Calculated properties

## 180° domain wall on the (100) plane of Pca2_1 HfO<sub>2</sub>, with the tetragonal pattern reversed and the polar layers in register, strained across the polar axis by +1.5% along a and 0% along b
r²SCAN results
remark: not checked against measurements
wall energy: 322.7 mJ/m²
barrier for the whole domain wall to move one step, with oxygen crossing the cation plane: 27.1 mJ/m²
change in P across the wall, with O moving through the cation plane: 142.1 μC/cm2

## the 180° domain wall on (010) in polar orthorhombic (Pca21) Hf0.982Si0.018O2, with the tetragonal pattern reversed and the polar layers in register, which is locally Pbca, one random arrangement of 168 sites
HSE06 on r²SCAN+rVV10 geometries results
remark: not checked against measurements
wall energy: -8 mJ/m²
mean barrier for the wall to move one step, held flat (with oxygen staying in its cation tetrahedron): 481 mJ/m²

## 180° domain wall on the (21-30) plane in wurtzite MgSe, an IDB* with a kink every 2½ cells, whose step moves those kinks
HSE06 on r²SCAN+rVV10 geometries results
remark: not checked against measurements
wall energy: 79.7 mJ/m²
domain-wall motion barrier per unit wall area: 61.1 mJ/m²

## 180° DW parallel to (11-20) in R3c Li<sub>0.909</sub>Na<sub>0.091</sub>NbO<sub>3</sub>, the Y wall, one random arrangement of 220 sites
HSE06 on r²SCAN+rVV10 geometries results
remark: not checked against measurements
wall energy: 180 mJ/m²
average domain wall migration barrier per unit area for a one-step advance of a flat wall: 27 mJ/m²

## 180° domain wall on the (100) plane of Pca2_1 Hf<sub>0.5</sub>Zr<sub>0.5</sub>O<sub>2</sub>, with the tetragonal pattern kept and the polar layers in register, cations ordered in planes that alternate along c, at -2% biaxial strain across the polar axis
r²SCAN+rVV10 results
remark: not checked against measurements; the cell's two walls differ
wall energy: 293.5 mJ/m²
barrier for the whole wall to move one step, with oxygen staying in its cation tetrahedron: 77.0 mJ/m²

## 180° domain wall on the (010) plane of Pca2_1 Hf<sub>0.625</sub>Zr<sub>0.375</sub>O<sub>2</sub>, with the tetragonal pattern reversed and the polar layers in register, which is locally Pbca, one random arrangement of 168 sites
r²SCAN on r²SCAN+rVV10 geometries results
remark: not checked against measurements
wall energy: -21 mJ/m²
mean barrier for the wall to move one step, held flat (with oxygen crossing the cation plane): 253 mJ/m²

## 180° domain wall on the (100) plane of Pca2_1 ZrO<sub>2</sub>, with the tetragonal pattern reversed and the polar layers in register, strained across the polar axis by 0% along a and +3% along b
HSE06 on r²SCAN+rVV10 geometries results
remark: not checked against measurements
wall energy: 345.4 mJ/m²
barrier for the whole domain wall to move one step, with oxygen crossing the cation plane: 22.5 mJ/m²

## 180° domain wall on the (010) plane of Pca2_1 Hf<sub>0.750</sub>Ce<sub>0.250</sub>O<sub>2</sub>, with the tetragonal pattern kept and the polar layers in register, one random arrangement of 216 sites
PBEsol on r²SCAN+rVV10 geometries results
remark: not checked against measurements; the walls aren't all flat
wall energy: 68 mJ/m²